DFT results

PBEsol ΔSCF on r2SCAN+rVV10 geometries run on monoclinic HfO2(-111) hydroxylated to 2.3 bridged and 2.3 terminal OH groups/nm², O atom (bonded to C; accepting an H bond from O; one of 2 alike) of intact adsorbed Mo(CO)6, surface concentration Γ = 0.76 nm⁻² (remark: its lab check passed, but had no case like this; a bond of the surface opens) finished: core-level O 1s binding energy (from the vacuum level of the adsorbate-free surface, calibrated to one measured line) = 538.33 eV, core-level O 1s binding-energy shift (relative to the substrate's own line) = 2.98 eV
PBEsol ΔSCF on r2SCAN+rVV10 geometries run on pristine surface of amorphous InGaZnO4, surface O atom (bonded to 2 Zn, and to Si of the adsorbate; 0.6 Å below the adsorbate-free surface's top heavy atom) beside reacted Si(OEt)4 (split into C6H15O3Si (on O and Zn) and C2H5O (on Zn)), surface concentration Γ = 0.86 nm⁻² (remark: its lab check passed, but had no case like this; one small patch, and a learned potential made the glass; other products may be lower) finished: core-level O 1s binding energy (from the vacuum level of the adsorbate-free surface, calibrated to one measured line) = 537.37 eV, core-level O 1s binding-energy shift (relative to the substrate's own line) = 1.28 eV